BiIn2GaO6 (R3); MACE-MPA-0+D3(BJ) (machine-learned potential); elastic modulus C44 52.36 GPa; VRH Poisson's ratio 0.328; polycrystalline longitudinal sound velocity 5.185 km s⁻¹; isotropic aggregate VS 2.626 km s⁻¹; Debye temperature from elastic constants 375.0 K